Computed values

monoclinic HfO2 [P21/c], Ba on Hf's site next to Ti on Hf's site, charge -3, spin 1/2, about C1 symmetry, nucleus: Ba with 8 O at 2.39 to 3.37 Å, part of the defect, 3.64 Å from the atom with the most spin | HSE | quadrupole coupling eQVzz/h of ¹³⁷Ba 99.8 MHz | field-gradient asymmetry η 0.81 | net spin on the atom (in its Voronoi cell) 0.000 electrons